Relaxed structures from a DFT study of the reaction N2O* → NO* + N* on Rh(111) precovered with 1.9 (EtCp) per nm²

They can include metastable forms and reference structures, such as a clean host or a free molecule. Learned potentials proposed many of the starting structures, and made any amorphous part.

A slab (C21H27Rh100), relaxed in rev-vdW-DF2 with the first 50 atoms held:
148
Lattice="13.4753 0 0 -6.7377 11.67 0 0 0 25" pbc="T T F"
Rh 0 1.556 6
Rh 2.695 1.556 6
Rh 5.39 1.556 6
Rh 8.085 1.556 6
Rh 10.78 1.556 6
Rh -1.347 3.89 6
Rh 1.348 3.89 6
Rh 4.043 3.89 6
Rh 6.738 3.89 6
Rh 9.433 3.89 6
Rh -2.695 6.224 6
Rh 0 6.224 6
Rh 2.695 6.224 6
Rh 5.39 6.224 6
Rh 8.085 6.224 6
Rh -4.043 8.558 6
Rh -1.347 8.558 6
Rh 1.348 8.558 6
Rh 4.043 8.558 6
Rh 6.738 8.558 6
Rh -5.39 10.892 6
Rh -2.695 10.892 6
Rh 0 10.892 6
Rh 2.695 10.892 6
Rh 5.39 10.892 6
Rh 1.348 0.778 8.2
Rh 4.043 0.778 8.2
Rh 6.738 0.778 8.2
Rh 9.433 0.778 8.2
Rh 12.128 0.778 8.2
Rh 0 3.112 8.2
Rh 2.695 3.112 8.2
Rh 5.39 3.112 8.2
Rh 8.085 3.112 8.2
Rh 10.78 3.112 8.2
Rh -1.347 5.446 8.2
Rh 1.348 5.446 8.2
Rh 4.043 5.446 8.2
Rh 6.738 5.446 8.2
Rh 9.433 5.446 8.2
Rh -2.695 7.78 8.2
Rh 0 7.78 8.2
Rh 2.695 7.78 8.2
Rh 5.39 7.78 8.2
Rh 8.085 7.78 8.2
Rh -4.043 10.114 8.2
Rh -1.347 10.114 8.2
Rh 1.348 10.114 8.2
Rh 4.043 10.114 8.2
Rh 6.738 10.114 8.2
Rh 2.693 0.002 10.371
Rh 8.085 0.019 10.383
Rh 10.782 0.01 10.369
Rh -1.347 2.331 10.372
Rh 1.358 2.336 10.38
Rh 4.029 2.328 10.382
Rh 6.744 2.321 10.374
Rh 9.431 2.333 10.376
Rh -0.005 4.675 10.381
Rh 2.69 4.677 10.366
Rh 5.393 4.658 10.358
Rh 8.098 4.657 10.366
Rh 10.773 4.662 10.364
Rh -4.036 7.01 10.354
Rh -1.328 6.991 10.377
Rh 1.346 7 10.377
Rh 4.028 6.994 10.371
Rh 6.739 7 10.351
Rh -2.689 9.342 10.365
Rh 0.01 9.335 10.364
Rh 2.688 9.339 10.366
Rh 5.382 9.337 10.355
Rh -5.39 9.352 10.373
Rh -6.721 11.665 10.372
Rh -1.353 11.666 10.364
Rh -0.024 1.568 12.506
Rh 5.401 1.566 12.507
Rh -1.341 3.905 12.51
Rh 1.347 3.878 12.508
Rh 4.055 3.898 12.515
Rh 6.714 3.908 12.507
Rh -2.709 6.235 12.514
Rh 5.405 6.219 12.519
Rh 8.078 6.244 12.514
Rh -4.055 8.53 12.51
Rh 6.724 8.545 12.522
Rh -1.364 8.569 12.505
Rh 4.07 8.569 12.511
Rh -0.007 10.889 12.518
Rh 2.697 10.873 12.514
Rh 5.383 10.881 12.513
Rh 10.782 1.542 12.619
Rh 1.35 8.57 12.61
Rh -2.682 10.889 12.587
Rh 2.69 1.562 12.715
Rh 9.436 3.914 12.668
Rh 2.714 6.219 12.679
Rh -5.403 10.87 12.711
Rh 8.074 1.547 12.754
Rh -0.019 6.234 12.755
C 10.252 1.876 14.64
C 1.407 7.966 14.635
C -3.109 11.171 14.628
C 3.373 0.959 14.699
C 1.952 1.179 14.742
C 7.961 2.474 14.745
C 10.142 3.349 14.663
C 8.753 3.719 14.704
C 2.128 5.709 14.718
C 2.583 7.071 14.676
C -4.434 10.527 14.689
C 8.864 1.35 14.781
C 0.651 5.725 14.765
C 0.206 7.096 14.776
C -5.467 11.528 14.774
H -2.566 6.275 14.866
H -1.402 8.511 14.928
H -0.045 11.116 14.871
H 10.956 3.983 15.015
H 3.559 7.404 15.036
H -4.569 9.501 15.042
H 12.68 0.315 15.105
H 4.115 1.663 15.083
H 6.946 2.459 15.146
H 8.369 4.666 15.087
H 2.715 4.872 15.101
H 2.456 10.922 15.083
H 11.04 1.403 15.238
H 1.481 2.074 15.155
H 0.082 4.89 15.179
H 1.437 8.901 15.204
H -2.27 10.738 15.182
H 6.362 10.288 15.345
C -1 7.645 15.501
C 6.716 11.318 15.522
C 8.648 0.085 15.576
C -2.126 6.671 15.805
C 0.462 11.364 15.827
H 6.634 0.51 16.303
H -1.778 5.818 16.409
H -2.936 7.171 16.357
H 9.159 0.236 16.549
H -0.626 8.077 16.452
H 0.397 10.483 16.483
C -6.602 11.573 17.028
H 0.448 0.939 17.228
H -5.846 10.903 17.464
H 5.921 11.399 17.552
